Simulation summary

rhombohedral Ni1 O2 Zn1 (R3̄m), temperature: 300 by Boltzmann equation in r²SCAN+U → r2SCAN+U BTE mode-averaged phonon linewidth normalized by frequency at 300 K 3.53 %, wave-like tunneling fraction of the lattice thermal conductivity at 300 K from the Boltzmann transport equation with r2SCAN+U 2.79 %